Cu2Ga2Te3Se (C2) by HSE06+D3 -> formation energy -0.40 eV/atom
Zn4Se3S (R3m, #160) by DFT (r2SCAN) -> formation energy -0.87 eV/atom
MgAl2SnN4 (I-42m, #121) by DD-r2SCANH with spin-orbit coupling -> offset of the lowest direct gap above the band gap computed with DD-r²SCANH 0.00 eV
LaMn6Ge6 (Cmmm, #65) by DFT (r2SCAN) -> magnetization M 0.00 Bohr magnetons per atom
Li4ZnN2 (Immm) by DFT (r2SCAN) -> magnetization M 0.00 Bohr magnetons per atom
NaCuS2 (P21/c) by r2SCAN+rVV10 -> volume 19.6 Å³ per atom
Ti3GeO8(110) (C222, #21) by r2SCAN+U -> surface energy per unit area 1.05 J/m²
Sm2Os2Al (Immm, #71) by DFT (r2SCAN) (remark: 4f moments left out) -> magnetization M 0.00 Bohr magnetons per atom